Simulation summary

MgSc2HfO6 (R3), holes
functional: HSE06 + spin-orbit coupling
remark: The holes are so heavy that they may hop rather than move in bands, which the calculation assumes
Seebeck coefficient at 600 K and a carrier concentration of 1e+18 cm⁻³: 874 μV/K
Seebeck coefficient at 600 K and a carrier concentration of 1e+19 cm⁻³: 675 μV/K
Seebeck coefficient at 600 K and a carrier concentration of 1e+20 cm⁻³: 477 μV/K
Seebeck coefficient at 600 K and a carrier concentration of 1e+21 cm⁻³: 280 μV/K